First-principles data

We ran CCSD(T)//ωB97X-D3(BJ) on the gas-phase dissociative electron attachment e⁻ + GeCl2(PH3) → GeCl(PH3)⁻ (as loosely held pieces) + Cl (remark: not checked against measurements; a ground state's spin is unsure) and found that its thermochemical threshold E<sub>th</sub>(0 K) is 2.90 eV.

When dissociative electron ionisation of an isolated NbCl<sub>5</sub>(OH<sub>2</sub>) molecule into NbCl<sub>5</sub>⁺, neutral H<sub>2</sub>O and 2 outgoing electrons is calculated with ωB97M-V//ωB97X-D3(BJ) (remark: not checked against measurements), the thermochemical threshold E<sub>th</sub>(0 K) is 10.86 eV.

When the gas-phase dissociative ionization e⁻ + InH3(NCMe) → InH3⁺ (as loosely held pieces) + MeCN + 2 e⁻ (NCMe: acetonitrile) is calculated with ωB97M-V//ωB97X-D3(BJ) (remark: not checked against measurements), the thermochemical threshold E<sub>th</sub>(0 K) is 10.18 eV.

When the gas-phase dissociative electron attachment e⁻ + GaMe(PH3) → Ga(PH3) + CH3⁻ is calculated with ωB97M-V//ωB97X-D3(BJ) (remark: not checked against measurements), the thermochemical threshold E<sub>th</sub>(0 K) is 2.57 eV.

When the gas-phase dissociative ionization e⁻ + SiH2(NEt2) → SiH2⁺ + NEt2 + 2 e⁻ is calculated with ωB97M-V//ωB97X-D3(BJ) (remark: not checked against measurements), the thermochemical threshold E<sub>th</sub>(0 K) is 11.85 eV.

When the gas-phase dissociative electron attachment e⁻ + GaEtCl → GaCl + C2H5⁻ is calculated with ωB97M-V//ωB97X-D3(BJ) (remark: not checked against measurements), the thermochemical threshold E<sub>th</sub>(0 K) is 0.88 eV.

We ran B2GP-PLYP-D3(BJ)//ωB97X-D3(BJ) on the gas-phase ion-pair formation e⁻ + HfCpH → HfCp⁺ + H⁻ + e⁻ (remark: not checked against measurements; a ground state's spin is unsure; a structure keeps a stray imaginary mode) and found that its thermochemical threshold E<sub>th</sub>(0 K) is 8.45 eV.

When the gas-phase DEA reaction IrCl₂Br + e⁻ → IrClBr⁻ + Cl is calculated with ωB97M-V//ωB97X-D3(BJ) (remark: not checked against measurements), the thermochemical threshold E<sub>th</sub>(0 K) is -0.70 eV.